{"formula": "diamond cubic elemental silicon", "sg": "Fd-3m", "case": "N_{i}-As_{Si} associate, charge 0, Cs symmetry, local vibrational mode: the 2nd highest of 3", "xc": "r²SCAN", "harmonic wavenumber [cm-1]": 667, "harmonic wavenumber (64-site cell, one k-point) [cm-1]": 676, "harmonic wavenumber (¹⁵N in place of ¹⁴N at the defect's N) [cm-1]": 655, "harmonic wavenumber (³⁰Si in place of ²⁸Si at a Si 1.73 Å from the defect's N) [cm-1]": 660}
{"formula": "α-cristobalite SiO2(101) with 4.9 single silanols per nm²", "case": "band of the umbrella of CH3 bonded to Si (mixed with the rock of CH3 bonded to N; 2 modes per cell) at the reacting site after the step O-H* + SiMe2(NMe2)2 → O-SiMe2(NMe2)* + HNMe2, 1.6 nm² cell", "xc": "rev-vdW-DF2", "remark": "such values missed their lab check in r2SCAN+rVV10; the product may have lower forms", "harmonic wavenumber (intensity-weighted mean) [cm-1]": 1242}
{"formula": "β-Si3N4(0001) with 6.0 NH2/nm² and 6.0 NH/nm²", "case": "band of the antisymmetric N-H stretch of hydrogen-bonded NH2 bonded to Si (one mode per cell) at the reacting site before the step N-MoF5* + N2H4 → N-MoF4(NHNH2)* + HF (earlier: MoF6 binds at N-H and loses F as HF; one surface proton had also moved), 1.5 nm² cell", "xc": "GGA-PBEsol", "remark": "such values missed their lab check in r2SCAN+rVV10", "harmonic wavenumber [cm-1]": 3474}